| crystal | symmetry | theory | calculated band gap [eV] |
|---|---|---|---|
| Si3H | R-3m | r2SCAN+rVV10 | 1.02 |